Compound & Case & Functional & Remark & Zn 1s XPS binding energy shift (initial-state approximation) referenced to the mean of all Zn sites in the defect-free film [eV] & ΔE_B(Zn 1s, initial state) with respect to the same site in the defect-free cell [eV] \\
\hline
a-InZnO (In:Zn = 1:3) & Zn atom (bonded to 3 O and 1 H; to 4 O without the defect; 2.14 Å from the defect) at an O vacancy holding one H (charge +1; as H on metal; the missing O was bonded to 4 Zn; nearest metals Zn at 1.9 Å, Zn at 2.0 Å, Zn at 2.1 Å, Zn at 2.7 Å and Zn at 3.4 Å) & DFT-r2SCAN & not checked against measurements; a learned potential made the glass; without the cell's charged background, about 0.2 eV higher per unit of positive charge; with the core hole its sign may differ & 0.97 & 0.87 \\
amorphous 1:3:6 indium-gallium-zinc oxide & Zn atom (bonded to 4 O; to 5 O without the defect; 2.14 Å from the defect) at an O vacancy (charge +2; the missing O was bonded to 1 Ga and 3 Zn; nearest metals Ga at 2.0 Å, Zn at 2.1 Å, Zn at 2.7 Å, Zn at 2.8 Å and Ga at 3.4 Å) & DFT-r2SCAN & not checked against measurements; a learned potential made the glass; without the cell's charged background, about 0.2 eV higher per unit of positive charge; with the core hole its sign may differ & -0.11 & 0.28 \\
a-GaZnO (Ga:Zn = 1:2) & Zn atom (bonded to 4 O; 3.23 Å from the defect) at an O vacancy (charge 0; the missing O was bonded to 1 Ga and 3 Zn; nearest metals Ga at 1.4 Å, Zn at 1.6 Å, Zn at 2.2 Å, Zn at 2.3 Å and Zn at 3.2 Å) & DFT-r2SCAN & not checked against measurements; a learned potential made the glass; with the core hole its sign may differ & -0.69 & -0.04 \\
a-InZnO (In:Zn = 1:2) & Zn atom (bonded to 4 O; to 5 O without the defect; 2.03 Å from the defect) at an O vacancy (charge +2; the missing O was bonded to 1 In and 3 Zn; nearest metals Zn at 2.0 Å, Zn at 2.1 Å, Zn at 2.5 Å, In at 2.8 Å and In at 2.9 Å) & DFT-r2SCAN & not checked against measurements; a learned potential made the glass; includes a lasting rearrangement of the glass; without the cell's charged background, about 0.2 eV higher per unit of positive charge; with the core hole its sign may differ & 0.58 & 0.74 \\
a-InZnO (In:Zn = 1:5) & Zn atom (bonded to 4 O; 3.48 Å from the defect) at an O vacancy (charge 0; the missing O was bonded to 4 Zn; nearest metals Zn at 1.6 Å, Zn at 1.7 Å, Zn at 1.8 Å, Zn at 2.5 Å and In at 3.0 Å) & DFT-r2SCAN & not checked against measurements; a learned potential made the glass; it may ionize in a larger cell; with the core hole its sign may differ & 0.09 & -0.04 \\
a-GaZnO (Ga:Zn = 1:5) & Zn atom (bonded to 4 O; 3.09 Å from the defect) at interstitial H (charge -1; as a hydroxyl; nearest metals Zn at 2.3 Å, Zn at 2.4 Å, Zn at 2.6 Å, Ga at 2.6 Å and Zn at 2.6 Å) & DFT-r2SCAN & not checked against measurements; a learned potential made the glass; metals trap two of the electrons, and in HSE06 such forms are almost never as stable as charge +1; includes a lasting rearrangement of the glass; without the cell's charged background, about 0.2 eV higher per unit of positive charge; with the core hole its sign may differ & -0.10 & -0.08 \\
amorphous Ga-Zn oxide (Ga:Zn = 2:1) & Zn atom (bonded to 5 O; 3.62 Å from the defect) at interstitial H (charge +1; as a hydroxyl; nearest metals Ga at 2.5 Å, Ga at 2.6 Å, Ga at 2.7 Å, Zn at 2.9 Å and Ga at 2.9 Å) & DFT-r2SCAN & not checked against measurements; a learned potential made the glass; includes a lasting rearrangement of the glass; without the cell's charged background, about 0.2 eV higher per unit of positive charge; with the core hole its sign may differ & 0.18 & -0.01 \\
amorphous 5:1:6 indium-gallium-zinc oxide & Zn atom (bonded to 4 O; 3.27 Å from the defect) at an O vacancy with one H 2.6 Å away (charge -1; as H on metal; the missing O was bonded to 2 In and 2 Zn; the metals nearest to the vacant site are In at 1.6 Å, In at 1.9 Å, Zn at 2.6 Å, Zn at 2.7 Å and Zn at 2.9 Å) & DFT-r2SCAN & not checked against measurements; a learned potential made the glass; it may ionize in a larger cell; metals trap two of the electrons, and in HSE06 such forms are almost never as stable as charge +1; without the cell's charged background, about 0.2 eV higher per unit of positive charge; with the core hole its sign may differ & -0.31 & -0.05 \\
a-InZnO (In:Zn = 2:1) & Zn atom (bonded to 3 O; to 4 O without the defect; 2.50 Å from the defect) at an O vacancy holding two H (charge +2; as one H on metal and a hydroxyl; the missing O was bonded to 2 In and 2 Zn; nearest metals Zn at 2.2 Å, In at 2.2 Å, Zn at 2.3 Å, In at 2.6 Å and In at 2.9 Å) & DFT-r2SCAN & not checked against measurements; a learned potential made the glass; includes a lasting rearrangement of the glass; without the cell's charged background, about 0.2 eV higher per unit of positive charge; with the core hole its sign may differ & 0.58 & 0.45 \\
a-GaZnO (Ga:Zn = 1:1) & Zn atom (bonded to 5 O; to 4 O without the defect; 3.19 Å from the defect) at interstitial H (charge -1; as a hydroxyl; nearest metals Ga at 2.5 Å, Zn at 2.6 Å, Zn at 2.8 Å, Zn at 2.8 Å and Ga at 3.1 Å) & DFT-r2SCAN & not checked against measurements; a learned potential made the glass; metals trap two of the electrons; includes a lasting rearrangement of the glass; without the cell's charged background, about 0.2 eV higher per unit of positive charge; with the core hole its sign may differ & 0.48 & 0.05 \\
low-density amorphous InGaZnO4 (5.24 g/cm³) & Zn atom (neighbours O at 1.95, 1.99 and 2.03 Å; H at 1.65 Å; nearest metal Ga at 2.74 Å; 1.65 Å from the defect) at an O vacancy with one H 2.1 Å away (charge -1; as H on metal; the missing O was bonded to 2 Ga and 1 Zn; the metals nearest to the vacant site are Ga at 1.4 Å, Ga at 1.4 Å, Zn at 1.9 Å, Ga at 3.8 Å and In at 3.8 Å) & DFT-r2SCAN & not checked against measurements; a learned potential made the glass; metals trap two of the electrons, and in HSE06 such forms are almost never as stable as charge +1; without the cell's charged background, about 0.2 eV higher per unit of positive charge; with the core hole its sign may differ & 0.47 & 0.26 \\
amorphous 1:1:2 indium-gallium-zinc oxide & Zn atom (bonded to 4 O; to 5 O without the defect; 2.57 Å from the defect) at an O vacancy (charge 0; the missing O was bonded to 2 In and 2 Zn; nearest metals Zn at 1.6 Å, In at 1.9 Å, In at 2.4 Å, Zn at 2.6 Å and Ga at 3.3 Å) & DFT-r2SCAN & not checked against measurements; a learned potential made the glass; with the core hole its sign may differ & 0.68 & 0.27 \\